DFT results

r2SCAN gives K2Te (Fm-3m) a formation energy of -1.23 eV/atom. LDA predicts that inverse spinel MgIn₂S₄ (Imma) has a formation energy of -0.88 eV/atom. r2SCAN+rVV10 predicts that RbAuSnSe3 (C2/m) has a formation energy of -0.64 eV/atom. r2SCAN predicts that LaMg₄Ni (Pmma) has a formation energy of -0.14 eV/atom. r2SCAN+rVV10 predicts that edgarbaileyite (Hg₆Si₂O₇) has a formation energy of -1.44 eV/atom. r2SCAN gives AgCuSe2 (C2/m) a formation energy of -0.15 eV/atom. r2SCAN+rVV10 gives InTeS₂ (R3̄m) a formation energy of -0.40 eV/atom. r2SCAN gives MnFe₄Ga (P3m1) a formation energy of 0.01 eV/atom. r2SCAN predicts that CuAu₃ (I4/mmm) has a formation energy of -0.02 eV/atom. Experiment gives CuAu3 (phase not stated) a formation enthalpy of -16.1 kJ/mol (298 K). r2SCAN+rVV10 predicts that Hf₃Ni₄As₄ (Immm) has a formation energy of -0.75 eV/atom. r2SCAN gives Ag₃AsSe₄ (P4̄3m) a formation energy of -0.07 eV/atom. r2SCAN gives MgTi₂Al₃ (Cmmm) a formation energy of -0.33 eV/atom.